First-principles data

aqueous species Hg(SO4)2(H2O)4²⁻, octahedral, singlet, ligand bound by 2 sulfuryl O; ligand, in any protonation state: sulfate by B3LYP-D4/C-PCM with 12 explicit outer waters → mean bond length from Hg to the ligand's sulfuryl O 2.369 Å, mean bond length from Hg to water 2.448 Å, number of hydrogen bonds donated to the outer waters 4, number of hydrogen bonds accepted from the outer waters 10